Computed values

Crystal  Symmetry  Case  Method  Ionization energy [eV]
rhombohedral AlSi2C2N  No. 160  (11-20) face  r2SCAN  5.17
orthorhombic Cs3AlBi2  No. 61  (100) face  r²SCAN+rVV10  1.88
CsCu2Br3  Cmcm  (010) surface  r²SCAN+rVV10  4.52
monoclinic K4ZnOS2  No. 14  (11-1) face  r2SCAN  3.12